DFT results

formula & symmetry & system & functional & result \\
\hline
lead iron fluoride (PbFe₂F₆) & C2/c & - & DFT-PBEsol & bandwidth W of the frontier d states 1.50 eV; dominant hopping parameter t for the frontier d bands 0.180 eV; frontier d-level spread 0.96 eV \\
LiFeF4 & Cmmm & bands: r2scan & DFT-r2SCAN & bandwidth W of the frontier d states 3.16 eV; dominant hopping parameter t for the frontier d bands 0.213 eV; frontier d-level spread 2.77 eV \\
rubidium palladium fluoride (RbPdF₄) & P4/mmm & bands: r2scan & DFT-r2SCAN & bandwidth W of the frontier d states 5.18 eV; dominant hopping parameter t for the frontier d bands 0.668 eV; frontier d-level spread 2.95 eV \\
terbium chromium oxide (TbCrO₄) & Cmc2₁ & bands: r2scan & DFT-r2SCAN & bandwidth W of the frontier d states 1.52 eV; dominant hopping parameter t for the frontier d bands 0.203 eV; electronic dimensionality from the connectivity of the dominant hopping integrals 2; frontier d-level spread 0.64 eV \\
Li2FeSiO4 & Pmn21 & bands: r2scan & DFT-r2SCAN & bandwidth W of the frontier d states 2.26 eV; dominant hopping parameter t for the frontier d bands 0.165 eV; frontier d-level spread 1.94 eV \\
strontium scandium ruthenium oxide (Sr₂ScRuO₆) & C2/m & - & DFT-PBEsol & bandwidth W of the frontier d states 1.33 eV; dominant hopping parameter t for the frontier d bands 0.143 eV; frontier d-level spread 0.01 eV \\
CrO₅S & C2/c & - & DFT-PBEsol & bandwidth W of the frontier d states 2.65 eV; dominant hopping parameter t for the frontier d bands 0.531 eV; frontier d-level spread 1.65 eV \\